First-principles data

LiCeCu2P2, (11-20) surface slab, approximately 8 Å thick, with La on the outermost Ce sites by r2SCAN meta-GGA -> conduction band minimum below the vacuum level 3.18 eV
gallium niobate (GaNbO4) [Pnc2], (110) surface, 8.5 Å thin film by r2SCAN meta-GGA -> conduction band minimum below the vacuum level 5.05 eV
K2LiGaAs2(110) [Cmce], 4.8 Å thin film by optB88-vdW -> conduction band minimum below the vacuum level 2.36 eV
La2OSe2(110) [Cmc21], 12.0 Å thin film by optPBE-vdW -> conduction band minimum below the vacuum level 3.64 eV
AgPbSeF(100) [P4/nmm], 6.1 Å thin film by HSE06 hybrid DFT -> conduction band minimum below the vacuum level 3.54 eV
Na2TiTeO6(11-20) [R-3], 5.4 Å thin film by N12 -> conduction band minimum below the vacuum level 3.45 eV
SbSeO, substitutional sulfur on the antimony site in a sheet, 1/10 substitution by HSEsol (remark: doubtful: the cell isn't fully relaxed) -> conduction band minimum below the vacuum level 4.24 eV
CsUAuTe3 [Cmcm], (110) surface, 4.2 Å film by r2SCAN meta-GGA -> conduction band minimum below the vacuum level 3.43 eV